Simulation summary

formula & system & theory & remark & result \\
\hline
amorphous oxide of In and Ga in the atomic ratio 1:5 & O atom (bonded to 2 In and 1 Ga at 1.87 to 2.13 Å), defect-free quenched configuration #6 & r²SCAN with semicore states & such values missed their lab check; a learned potential made the glass & nuclear quadrupole coupling constant C_Q of ¹⁷O 4.81 MHz \\
amorphous In-Ga-Zn oxide (In:Ga:Zn = 3:1:1) & O atom (bonded to 4 In; 3.74 Å from the defect) at an O vacancy with one H 2.7 Å away (charge -1; as H on metal; the missing O was bonded to 4 In; the metals nearest to the vacant site are In at 1.9 Å, In at 2.3 Å, In at 2.6 Å, In at 2.7 Å and In at 2.8 Å) & HSE06 on r²SCAN geometries & such values missed their lab check; a learned potential made the glass; it may ionize in a larger cell; metals trap two of the electrons, and in HSE06 such forms are almost never as stable as charge +1 & nuclear quadrupole coupling constant C_Q of ¹⁷O -2.34 MHz \\
amorphous oxide of Ga and Zn in the atomic ratio 1:1 & O atom (bonded to 2 Ga and 1 Zn at 1.83 to 2.03 Å) (the lower in coupling of 2 such), defect-free quenched configuration #6 & LAK on r²SCAN geometries & such values missed their lab check; a learned potential made the glass; the sign means little, as η is near 1 & nuclear quadrupole coupling constant C_Q of ¹⁷O 4.29 MHz \\
a-In–Ga–Zn–O with cation ratio In:Ga:Zn = 5:1:6 & O atom (bonded to 1 Ga and 3 Zn; 2.48 Å from the defect) at interstitial H (charge -1; as H on metal; nearest metals Zn at 1.6 Å, Zn at 1.9 Å, In at 2.0 Å, Zn at 2.2 Å and In at 3.4 Å) & LAK on r²SCAN geometries & such values missed their lab check; a learned potential made the glass; usually not the lowest form at this charge; the sign means little, as η is near 1 & nuclear quadrupole coupling constant C_Q of ¹⁷O 2.37 MHz \\
a-In–Ga–Zn–O with cation ratio In:Ga:Zn = 1:4:1 & O atom (bonded to 3 Ga; 3.67 Å from the defect) at interstitial H (charge +1; as a hydroxyl; nearest metals Ga at 2.4 Å, In at 2.8 Å, Ga at 2.8 Å, Ga at 3.0 Å and In at 3.1 Å) & r²SCAN & such values missed their lab check; a learned potential made the glass & nuclear quadrupole coupling constant C_Q of ¹⁷O 4.32 MHz; quadrupolar asymmetry 0.38 \\
a-In–Ga–Zn–O with cation ratio In:Ga:Zn = 2:1:3 & O atom (bonded to 2 In and 2 Zn; 3.80 Å from the defect) at interstitial H (charge -1; as H on metal; nearest metals In at 1.8 Å, Zn at 2.4 Å, Zn at 2.5 Å, In at 2.8 Å and Zn at 3.0 Å) & LAK on r²SCAN geometries & such values missed their lab check; a learned potential made the glass; usually not the lowest form at this charge & nuclear quadrupole coupling constant C_Q of ¹⁷O 1.31 MHz \\
amorphous Ga-Zn oxide (Ga:Zn = 1:2) & O atom (bonded to 1 Ga and 3 Zn; 3.92 Å from the defect) at an O vacancy holding two H (charge 0; as two H on metals; the missing O was bonded to 2 Ga and 1 Zn; nearest metals Zn at 1.7 Å, Ga at 2.3 Å, Ga at 2.3 Å, Zn at 3.4 Å and Ga at 3.4 Å) & HSE06 on r²SCAN geometries & such values missed their lab check; a learned potential made the glass & nuclear quadrupole coupling constant C_Q of ¹⁷O -2.48 MHz \\
amorphous oxide of In and Zn in the atomic ratio 1:2 & O atom (bonded to 2 In and 2 Zn; 3.16 Å from the defect) at an O vacancy with one H 2.4 Å away (charge -1; as H on metal; the missing O was bonded to 2 In and 2 Zn; the metals nearest to the vacant site are In at 1.8 Å, Zn at 2.2 Å, In at 2.4 Å, Zn at 2.4 Å and Zn at 3.5 Å) & r²SCAN & such values missed their lab check; a learned potential made the glass; it may ionize in a larger cell; metals trap two of the electrons, and in HSE06 such forms are almost never as stable as charge +1 & nuclear quadrupole coupling constant C_Q of ¹⁷O 1.05 MHz; quadrupolar asymmetry 0.23 \\
amorphous In2O3 & O atom (bonded to 4 In at 2.10 to 2.27 Å), defect-free, quenched sample 5 & LAK on r²SCAN geometries & such values missed their lab check; a learned potential made the glass & nuclear quadrupole coupling constant C_Q of ¹⁷O 2.60 MHz \\
amorphous oxide of In and Ga in the atomic ratio 2:1 & O atom (bonded to 3 In and 1 Ga at 1.89 to 2.32 Å), defect-free quenched configuration #3 & LAK on r²SCAN geometries & such values missed their lab check; a learned potential made the glass & nuclear quadrupole coupling constant C_Q of ¹⁷O 2.41 MHz \\
amorphous In-Ga-Zn oxide (In:Ga:Zn = 1:1:2) & O atom (bonded to 2 Ga and 1 Zn; 2.79 Å from the defect) at an O vacancy holding one H (charge -1; as H on metal; the missing O was bonded to 2 Ga and 1 Zn; nearest metals Ga at 1.5 Å, Ga at 1.7 Å, Zn at 2.1 Å, Zn at 3.2 Å and Zn at 3.4 Å) & HSE06 on r²SCAN geometries & such values missed their lab check; a learned potential made the glass; metals trap two of the electrons, and in HSE06 such forms are almost never as stable as charge +1 & nuclear quadrupole coupling constant C_Q of ¹⁷O 5.26 MHz \\
amorphous oxide of In and Zn in the atomic ratio 5:1 & O atom (bonded to 3 In and 1 Zn; 3.42 Å from the defect) at an O vacancy (charge 0; the missing O was bonded to 3 In; nearest metals In at 1.6 Å, In at 1.7 Å, In at 2.0 Å and In at 3.8 Å) & LAK on r²SCAN geometries & such values missed their lab check; a learned potential made the glass & nuclear quadrupole coupling constant C_Q of ¹⁷O 2.01 MHz \\
amorphous In-Ga-Zn oxide (In:Ga:Zn = 1:1:4) & O atom (bonded to 4 Zn at 1.95 to 2.01 Å), defect-free, quenched sample 5 & LAK on r²SCAN geometries & such values missed their lab check; a learned potential made the glass & nuclear quadrupole coupling constant C_Q of ¹⁷O -1.68 MHz \\
amorphous oxide of In and Ga in the atomic ratio 1:1 & O atom (bonded to 1 In and 3 Ga at 1.89 to 2.43 Å), defect-free quenched configuration #5 & r²SCAN with semicore states & such values missed their lab check; a learned potential made the glass & nuclear quadrupole coupling constant C_Q of ¹⁷O -2.59 MHz \\
amorphous oxide of In and Zn in the atomic ratio 1:1 & O atom (bonded to 1 In and 3 Zn; 3.08 Å from the defect) at an O vacancy holding one H (charge -1; as H on metal; the missing O was bonded to 1 In and 2 Zn; nearest metals Zn at 1.8 Å, In at 2.4 Å, Zn at 2.4 Å, In at 3.4 Å and Zn at 3.7 Å) & HSE06 on r²SCAN geometries & such values missed their lab check; a learned potential made the glass; it may ionize in a larger cell; metals trap two of the electrons, and in HSE06 such forms are almost never as stable as charge +1 & nuclear quadrupole coupling constant C_Q of ¹⁷O -2.58 MHz \\
a-In–Ga–Zn–O with cation ratio In:Ga:Zn = 1:3:2 & O atom (bonded to 3 Ga; 3.48 Å from the defect) at an O vacancy with one H 2.6 Å away (charge -1; as H on metal; the missing O was bonded to 1 Ga and 3 Zn; the metals nearest to the vacant site are Ga at 1.5 Å, Zn at 1.7 Å, Zn at 1.8 Å, Zn at 3.0 Å and Ga at 3.3 Å) & r²SCAN & such values missed their lab check; a learned potential made the glass; metals trap two of the electrons, and in HSE06 such forms are almost never as stable as charge +1 & nuclear quadrupole coupling constant C_Q of ¹⁷O 5.52 MHz; quadrupolar asymmetry 0.18 \\
a-In–Ga–Zn–O with cation ratio In:Ga:Zn = 2:3:1 & O atom (bonded to 2 In and 2 Ga at 1.93 to 2.39 Å), defect-free quenched configuration #3 & r²SCAN with semicore states & such values missed their lab check; a learned potential made the glass & nuclear quadrupole coupling constant C_Q of ¹⁷O 2.18 MHz \\
amorphous In-Ga-Zn oxide (In:Ga:Zn = 3:2:1) & O atom (bonded to 2 In and 1 Ga at 1.84 to 2.14 Å), defect-free, quenched sample 6 & r²SCAN with semicore states & such values missed their lab check; a learned potential made the glass & nuclear quadrupole coupling constant C_Q of ¹⁷O 5.59 MHz \\
amorphous oxide of Ga and Zn in the atomic ratio 2:1 & O atom (bonded to 1 Ga and 3 Zn at 1.90 to 2.03 Å), defect-free quenched configuration #5 & LAK on r²SCAN geometries & such values missed their lab check; a learned potential made the glass & nuclear quadrupole coupling constant C_Q of ¹⁷O 1.25 MHz \\
amorphous oxide of In and Zn in the atomic ratio 2:1 & O atom (bonded to 4 In; 3.98 Å from the defect) at interstitial H (charge +1; as a hydroxyl; nearest metals Zn at 2.4 Å, In at 2.6 Å, Zn at 2.8 Å, In at 2.9 Å and In at 2.9 Å) & r²SCAN & such values missed their lab check; a learned potential made the glass & nuclear quadrupole coupling constant C_Q of ¹⁷O -2.56 MHz; quadrupolar asymmetry 0.89 \\
amorphous oxide of In and Zn in the atomic ratio 1:5 & O atom (bonded to 2 In and 2 Zn; to 2 In and 1 Zn without the defect; 2.50 Å from the defect) at interstitial H (charge +1; as a hydroxyl; nearest metals Zn at 2.4 Å, Zn at 2.4 Å, Zn at 2.5 Å, Zn at 2.8 Å and Zn at 2.8 Å) & LAK on r²SCAN geometries & such values missed their lab check; a learned potential made the glass & nuclear quadrupole coupling constant C_Q of ¹⁷O -2.83 MHz \\
amorphous oxide of In and Ga in the atomic ratio 1:2 & O atom (bonded to 1 In and 2 Ga; to 1 In and 3 Ga without the defect; 3.16 Å from the defect) at an O vacancy holding two H (charge +2; as one H on metal and a hydroxyl; the missing O was bonded to 2 Ga; nearest metals Ga at 1.8 Å, Ga at 2.0 Å, Ga at 2.7 Å, In at 3.3 Å and In at 3.5 Å) & HSE06 on r²SCAN geometries & such values missed their lab check; a learned potential made the glass & nuclear quadrupole coupling constant C_Q of ¹⁷O 3.76 MHz \\
amorphous oxide of Ga and Zn in the atomic ratio 5:1 & O atom (bonded to 2 Ga and 1 Zn; 2.53 Å from the defect) at interstitial H (charge +1; as a hydroxyl; nearest metals Ga at 2.3 Å, Zn at 2.3 Å, Ga at 2.6 Å, Ga at 2.7 Å and Ga at 2.8 Å) & HSE06 on r²SCAN geometries & such values missed their lab check; a learned potential made the glass; includes a lasting rearrangement of the glass & nuclear quadrupole coupling constant C_Q of ¹⁷O 6.02 MHz \\
amorphous oxide of In and Zn in the atomic ratio 1:3 & O atom (bonded to 1 In and 3 Zn; to 1 In and 2 Zn without the defect; 3.43 Å from the defect) at an O vacancy holding one H (charge -1; as H on metal; the missing O was bonded to 1 In and 3 Zn; nearest metals Zn at 1.9 Å, Zn at 2.0 Å, Zn at 2.1 Å, In at 2.2 Å and Zn at 3.1 Å) & LAK on r²SCAN geometries & such values missed their lab check; a learned potential made the glass; it may ionize in a larger cell; metals trap two of the electrons, and in HSE06 such forms are almost never as stable as charge +1 & nuclear quadrupole coupling constant C_Q of ¹⁷O 2.39 MHz \\